We ran PBE+U on Sr2MnAlO5 (Ima2) and found that its total magnetic moment per atom is 0.4 μ_B/atom.
We ran DFT-PBE on PrTiO2S (P4/mmm) (remark: not the ground state) and found that its cell volume per atom is 15 Å^3/atom.
When W2MoC3Si3 (I4mm) is calculated with PET-MAD-S 1.6 (machine-learned potential) (remark: without LO-TO splitting), the highest phonon wavenumber at q = 0 (without LO–TO splitting) is 1125 1/cm.
We ran rSCAN on ordered Sn0.5Si0.5O2 (P63mc) (remark: doubtful: it includes the strain energy of another functional's geometry) and found that its E_f is -2.2 eV/atom.
When Zn2SeS (P3m1) (-1% uniaxial strain along [11-20]) is calculated with DFT-HSE06, the theoretical bandgap is 2.7 eV.
When ordered Cd0.75Zn0.25S (P-43m) (+4.5% shear deformation between [001] and [110]) is calculated with LAK, the theoretical minimum vertical band gap is 2.097 eV.
We ran DFT-PBE on Tl2CdTiTe4 (I-42m) and found that its E_f is -0.4 eV/atom.
We ran DFT-r2SCAN on wurtzite zinc selenide (P63mc) (at 2 GPa) and found that its orientationally averaged effective hole mass (harmonic average) is 0.347 m_e. In experiments on ZnSe (phase not stated) at ambient pressure, the hole mass is 0.6 m_e (300 K, zincblende and wurtzite not distinguished).